Formula  System  Method  Remark  Highest filled level relative to the polar Pca21 film's (aligned at the anions) [eV]  Lowest empty level relative to the polar Pca21 film's (aligned at the anions) [eV]
ZrO₂, o-phase, Pbca, antipolar  lattice-matched to the polar phase's (011) plane under -3% biaxial strain, in its own preferred orientation by energy  HSE06 on r²SCAN+rVV10 geometries  not checked against measurements  -0.11  -0.18